Task: estimate the r²SCAN result for Cr2Rh5Ru5 (Pmma) (2 + 2 superlattice).
Answer: mean distance from Ru to its 12 nearest neighbours 2.662 Å